Simulation summary

one Mg atom filling a single Ni vacancy 0.7 Å beneath the Si-terminated (111) facet of NiSi₂, Mg relaxes off the site; r²SCAN+rVV10 on rescaled rev-vdW-DF2 geometries (remark: the same calculation in rev-vdW-DF2 missed its lab check on pure metals; reference state: metastable, as a structure with a displaced host atom lies lower); ΔE_seg (this site minus the equivalent site at 3.8 Å depth) -2.58 eV
a-SiO₂ with 4.1 surface OH sites per nm², band of the symmetric C-H stretch of CH3 bonded to C (mixed with the antisymmetric C-H stretch of CH3 bonded to N; one mode per cell) at the reacting site after the step O-H* + O-Hf(NEtMe)3* → (O)2Hf(NEtMe)2* + HNEtMe (earlier: Hf(NEtMe)4 binds at O-H and loses NEtMe as HNEtMe), 1.5 nm² cell; r²SCAN+rVV10 (remark: not checked against measurements; one small patch, and a learned potential made the glass; the product may have lower forms); surface-normal component of the infrared intensity per cell 2.2 km/mol
the reaction CHC* → CH* + C* on Al-terminated Al3Ta(110); harmonic transition-state theory on rev-vdW-DF2 (remark: this method missed its lab check on barriers; the saddle has no imaginary mode on a rigid slab); log10 of the rate constant of the forward reaction in s⁻¹ at 200 °C 1.2; log10 of the rate constant of the forward reaction in s⁻¹ at 300 °C 3.2; log10 of the rate constant of the forward reaction in s⁻¹ at 400 °C 4.7; lg(k_rev/s⁻¹) at 300 °C, site-normalised, unit coverages 9.5
2H-phase MoSe₂ (P63/mmc) with 6.25% substitution of N for Se (dopant density 2.0×10²¹ cm⁻³), bulk layered crystal, periodic array of neutral dopants, at the undoped r2SCAN+rVV10 lattice, no spin-orbit coupling; HSE06 on r²SCAN+rVV10 geometries (remark: not checked against measurements; its carriers are neither clearly free nor bound); energy of the lowest split conduction-band-edge level in the doped crystal relative to the undoped edge 0.091 eV; spectral weight of the lowest level of the split conduction band edge 45 %; shift of the second-lowest split CBM level upon doping 0.248 eV; fraction of conduction-band-edge spectral weight in the second lowest of the split levels 18 %; shift ΔE of the third-lowest CBM-derived level upon doping 0.403 eV; spectral weight of the third-lowest level into which the conduction band edge splits 15 %